When the elementary step NCHCHN* → CHCHN* + N* at the Al/Ni-terminated (110) surface of NiAl is calculated with RPBE//rev-vdW-DF2 (remark: not checked against measurements), the reaction energy at infinite separation of the adsorbed species is 0.69 eV.
When loss of one Cl atom from adsorbed SiClN(CH$_{3}$)$_{2}$ to the surface, forming SiN(CH$_{3}$)$_{2}$* and Cl*, on Si-terminated TiSi$_{2}$ (C54) (111) is calculated with RPBE//rev-vdW-DF2 (remark: not checked against measurements), the reaction energy at infinite separation of the adsorbed species is 0.32 eV.
When the reaction CH2CH(C)C(CCH)CHC* → CH2CHC(CCH)CHC* + C* on Ru(10-15) is calculated with rev-vdW-DF2 (remark: not checked against measurements), the reaction energy at infinite separation of the adsorbed species is -1.02 eV.
When the reaction OH* + PhPO3H2 → C6H6O3P* + H2O (PhPO3H2 = phenylphosphonic acid) on methyl-terminated amorphous SiO$_{2}$ with residual OH (2.8 Si-CH$_{3}$ and 1.4 OH per nm²), a model of SiOCH (lateral cell area: 1.45 nm²) is calculated with ωB97M-V//r2SCAN+rVV10 (remark: not checked against measurements; one patch of a glass that a learned potential made; the slab may have a lower form), the ΔE, separated reactants → separated products is -0.64 eV.
When the reaction SiMe3Cl → SiC3H9* + Cl* (SiMe3Cl = chlorotrimethylsilane) on TiN (100), bare (lateral cell area: 1.16 nm²) is calculated with r2SCAN+rVV10 (remark: not checked against measurements), the reaction energy with the products still adsorbed and the surface annealed, referenced to the separated reactants is -1.43 eV.
When the reaction Mo(MeCp)(CO)2(NO) → Mo(MeCp)(CO)(NO)* + CO* (Mo(MeCp)(CO)2(NO) = dicarbonyl(methylcyclopentadienyl)(nitrosyl)molybdenum) at a full inhibitor layer of (dimethylamino)trimethylsilane (bound by SiMe3(NMe2) → SiC5H14N* + ½ H2; 2.0 per nm²) on pristine W(110) (lateral cell area: 1.48 nm²) is calculated with r2SCAN+rVV10 (remark: not checked against measurements; other bonds change too; the inhibitors move aside, over an unknown barrier), the adsorbed-product state energy with respect to the isolated reactants is -8.11 eV.
We ran RPBE//rev-vdW-DF2 on Al(CH$_{3}$CH(CH$_{2}$)CH$_{3}$)I2* → AlI$_{2}$* + CH$_{3}$CH(CH$_{2}$)CH$_{3}$* on the Al-terminated Al$_{3}$Ti(110) surface (remark: this method puts whole depositions too far uphill; an adsorbate has partly split) and found that its reaction energy at infinite separation of the adsorbed species is 0.00 eV.
When the reaction IrCl3* + Al* → IrCl2* + AlCl* on Ir(111) is calculated with r2SCAN+rVV10//rev-vdW-DF2 (remark: this method puts whole depositions too far uphill; a bond is so stretched that an adsorbate may be little more than its pieces), the reaction energy at infinite separation of the adsorbed species is -1.34 eV.
When the reaction [C5HF6O2]* + Mo(CO)6 → [C5HF6O2]Mo(CO)5* + CO at a full inhibitor layer of hexafluoroacetylacetone (enol) (bound by Hhfac → C5HO2F6* + ½ H2; 2.6 per nm²) on pristine Mo(110) (lateral cell area: 1.54 nm²) is calculated with rev-vdW-DF2//r2SCAN+rVV10 (remark: not checked against measurements), the adsorbed-product state energy with respect to the isolated reactants is 2.81 eV and the ΔE, separated reactants → separated products is 2.82 eV.
We ran r2SCAN+rVV10 on the reaction N-H* + PH2(tBu) → N-PH2* + isobutane (PH2(tBu) = (tert-butyl)phosphine) on amorphous Si2N2O with 1.7 NH2, 3.4 OH and 3.4 NH per nm² (1.18 nm² cell) (remark: not checked against measurements; its edge-sharing tetrahedra may be unusually reactive; one patch of a glass that a learned potential made; the slab has a lower form) and found that its adsorbed-product state energy with respect to the isolated reactants is -0.40 eV, its ΔE, separated reactants → separated products is -0.14 eV, its reaction energy from the separated reactants to the separated products, with the surface annealed is -0.27 eV and its gaseous product desorption energy is 0.27 eV.
When the reaction cyclo[CCCHCHCHCH]* → CHCHCHCHCC* on Si-terminated tetragonal WSi2(112) is calculated with optB88-vdW//rev-vdW-DF2 (remark: not checked against measurements; the surface itself rearranges), the reaction energy at infinite separation of the adsorbed species is 0.60 eV.
We ran RPBE//rev-vdW-DF2 on the elementary step cyclo[CH(SiH)CHCHCHCH]* → cyclo[CH(Si)CHCHCHCH]* + H* on ScSi(010) (Sc/Si termination, lattice parameters c < a < b) (remark: not checked against measurements; the program warned about an electronic state) and found that its reaction energy at infinite separation of the adsorbed species is -0.22 eV.
When the reaction [C2H5S]* + HfCl4 → Cl* + [C2H5S]HfCl3 at a full inhibitor layer of ethanethiol (bound by EtSH + OH* → C2H5S* + H2O; 3.3 per nm²), less one molecule per cell, on amorphous HfO2 with 6.7 OH per nm² (1.19 nm² cell) is calculated with rev-vdW-DF2//r2SCAN+rVV10 (remark: not checked against measurements; in the adsorbed product the ligand only bridges to the surface; one patch of a glass that a learned potential made), the adsorbed-product state energy with respect to the isolated reactants is -1.27 eV.
When the reaction C3H9OSi* + H2 → C3H10OSi + H* at a full inhibitor layer of chlorotrimethylsilane (bound by SiMe3Cl + H* → SiC3H9* + HCl; 2.7 per nm²) on a-Al$_{2}$O$_{3}$ with a surface OH coverage of 7.2 per nm² (lateral cell area: 1.11 nm²) is calculated with ωB97M-V//r2SCAN+rVV10 (remark: r2SCAN+rVV10 missed its lab check on layers' densities and losses; one patch of a glass that a learned potential made; other bonds change too; the slab has a lower form), the adsorbed-product state energy with respect to the isolated reactants is 0.94 eV, the ΔE, separated reactants → separated products is 2.32 eV and the gaseous product desorption energy is 1.38 eV.
We ran optB88-vdW//rev-vdW-DF2 on the elementary step HCHO* → CH$_{2}$* + O* at the Co/Si-terminated (100) surface of CoSi (remark: not checked against measurements) and found that its reaction energy at infinite separation of the adsorbed species is -0.56 eV.
When the dissociation step cyclo[C(CH$_{2}$CH$_{3}$)(SiH$_{2}$)CHCHCHCH]_ads → CpEt_ads + SiH$_{2}$_ads on the CoSi$_{2}$(111) slab terminated by Si is calculated with rev-vdW-DF2 (remark: not checked against measurements), the reaction energy at infinite separation of the adsorbed species is -0.39 eV.
When the reaction Ta((CH3)3CN)(N(CH3)2)(NH)* → Ta((CH3)3CN)(NH)* + N(CH3)2* on N-terminated ε-TaN(10-11) is calculated with optB88-vdW//rev-vdW-DF2 (remark: this method puts whole depositions too far uphill), the reaction energy at infinite separation of the adsorbed species is 0.27 eV.
When CHOH(ads) → COH(ads) + H(ads) on Al-terminated θ-phase CuAl$_{2}$(001) is calculated with RPBE//rev-vdW-DF2 (remark: not checked against measurements), the reaction energy at infinite separation of the adsorbed species is 0.86 eV.
We ran r2SCAN+rVV10//rev-vdW-DF2 on the reaction dmap* + N2H4* → Hdmap* + NH2NH* on Ni(111) (Hdmap: 1-dimethylamino-2-propanol, dmap: 1-dimethylamino-2-propoxide) (remark: not checked against measurements) and found that its reaction energy at infinite separation of the adsorbed species is 0.60 eV.
We ran optB88-vdW//r2SCAN+rVV10 on the reaction O-H* + Ru(EtCp)(dmpd) → O-Ru(dmpd)* + EtCpH (Ru(EtCp)(dmpd) = (2,4-dimethylpentadienyl)(ethylcyclopentadienyl)ruthenium) on Cu2O(100) with 5.6 bridging OH per nm² (a model of copper's native oxide) (1.43 nm² cell) (remark: not checked against measurements) and found that its adsorbed-product state energy with respect to the isolated reactants is 0.00 eV, its ΔE, separated reactants → separated products is 1.26 eV, its reaction energy from the separated reactants to the separated products, with the surface annealed is 0.93 eV and its gaseous product desorption energy is 1.26 eV.
We ran r2SCAN+rVV10//rev-vdW-DF2 on the reaction CH3C(O)NC* → CH3CO* + CN* on Rh(111) (remark: not checked against measurements; the slab's lower magnetic state isn't used) and found that its reaction energy at infinite separation of the adsorbed species is 0.23 eV.
When the elementary step Al(CH$_{3}$)$_{2}$ClF* → Al(CH$_{3}$)$_{2}$F* + Cl* at the Al/Ir-terminated (110) surface of IrAl is calculated with r2SCAN+rVV10//rev-vdW-DF2 (remark: this method puts whole depositions too far uphill), the reaction energy at infinite separation of the adsorbed species is -0.35 eV.
We ran RPBE//rev-vdW-DF2 on SiClOC(CH$_{3}$)(CHC(CH$_{3}$)(O))* → SiOC(CH$_{3}$)(CHC(CH$_{3}$)(O))* + Cl* on the Si-terminated (011) surface of MnP-type RhSi (b < a < c) (remark: not checked against measurements) and found that its reaction energy at infinite separation of the adsorbed species is 0.32 eV.
We ran optB88-vdW//rev-vdW-DF2 on the surface step Si$_{2}$H$_{6}$* + Cl* → SiH$_{3}$SiH$_{2}$* + HCl* on the Ni/Si-terminated (111) face of NiSi (remark: not checked against measurements) and found that its reaction energy at infinite separation of the adsorbed species is 0.48 eV.
When dissociation of adsorbed BHOC(CH$_{3}$)(CHC(CH$_{3}$)(O)) into acac* and BH* on Co(0001) (acac: acetylacetonate) is calculated with optB88-vdW//rev-vdW-DF2 (remark: not checked against measurements), the reaction energy at infinite separation of the adsorbed species is 0.50 eV.
We ran HSE06-D3(BJ)//r2SCAN+rVV10 on the etch step F2(g) → F (on a further Si) + F (on the site's own Si), with the surface's Si-Si (the named bond) parted (the first reaction of F2 near the Si-Si back bond of (*O)(*Si)(*SiH)SiH; O inserted in one of its back bonds) on Si(100)-(2×1), with one H on each dimer atom (1.18 nm² cell) (remark: not checked against measurements) and found that its E(product) − E(separated reactants) is -5.94 eV.
When AlH$_{2}$I(a) → AlH$_{2}$(a) + I(a) on the Al-terminated (110) face of Al$_{3}$Ta is calculated with rev-vdW-DF2 (remark: this method puts whole depositions too far uphill), the reaction energy at infinite separation of the adsorbed species is 0.43 eV.
When CHCHCH* → C$_{2}$H$_{2}$* + CH* on Si-terminated NiSi$_{2}$(111) is calculated with r2SCAN+rVV10//rev-vdW-DF2 (remark: not checked against measurements), the reaction energy at infinite separation of the adsorbed species is 1.31 eV.
We ran RPBE//rev-vdW-DF2 on SiClCH3(a) → CH3(a) + SiCl(a) on the copper (111) surface (remark: not checked against measurements) and found that its reaction energy at infinite separation of the adsorbed species is 0.97 eV.
When the reaction O-H* + Hf(NMe2)4 → O-Hf(NMe2)3* + HNMe2 (Hf(NMe2)4 = tetrakis(dimethylamido)hafnium) at a full inhibitor layer of bis(dimethylamino)dimethylsilane (bound by SiMe2(NMe2)2 + H* → SiC4H12N* + C2H7N; 3.1 per nm²), less one molecule per cell, on a-Ta$_{2}$O$_{5}$ with a surface OH coverage of 4.7 per nm² (lateral cell area: 1.27 nm²) is calculated with HSE06-D3(BJ)//r2SCAN+rVV10 (remark: not checked against measurements; one patch of a glass that a learned potential made; the slab has a lower form), the adsorbed-product state energy with respect to the isolated reactants is -1.51 eV and the ΔE, separated reactants → separated products is -1.34 eV.
When the reaction SiH3CH2CHCH2* → SiH2CH2CHCH2* + H* on Ni-terminated δ-Ni2Si(100) (axes b < a < c) is calculated with r2SCAN+rVV10//rev-vdW-DF2 (remark: not checked against measurements), the reaction energy at infinite separation of the adsorbed species is -0.28 eV.
When the reaction Si-O + HF → Si-F + H-O of one molecule with one Si-O bond in non-crystalline MgSiO$_{3}$ (at a 1.7 Å scissile bond chosen as representative, where the attacked silicon has 4 O ligands and the leaving oxygen binds 2 Si and 1 Mg at 110° and 111° to the bond) is calculated with rev-vdW-DF2 on r2SCAN+rVV10 geometries (remark: the same calculation in r2SCAN+rVV10 missed its lab check on reaction energies; a learned potential made the glass; other bonds change too; the search is unsure in glasses with a metal; the search may have missed a lower form), the product-state energy with the free molecule plus empty glass as the zero of energy (negative = more stable) is -0.88 eV.